DFT results

* Ru_6 on clean GaN(10-10), unreacted with the surface: rev-vdW-DF2 (remark: the same calculation in r2SCAN+rVV10 missed its lab check; a larger cell may hold a lower, longer shape; the flat form isn't level) energy of the heaped or upright form less the flat-lying form 0.30 eV
* Ag_5/ML-WS2 (ML = monolayer), unreacted with the surface: PBEsol (remark: the same calculation in r2SCAN+rVV10 missed its lab check; the flat form isn't level) energy of the heaped or upright form less the flat-lying form 0.03 eV
* Pt_4 cluster on uncovered β-Mo2N(001), unreacted with the surface: PBEsol (remark: the same calculation in r2SCAN+rVV10 missed its lab check; a much lower form may have been missed) energy of the heaped or upright form less the flat-lying form 2.26 eV
* cluster of 2 Ag atoms on a 1L h-BN sheet, unreacted with the surface: HSE06+D3(BJ)//r²SCAN+rVV10 (remark: the same calculation in r2SCAN+rVV10 missed its lab check) energy of the heaped or upright form less the flat-lying form -0.07 eV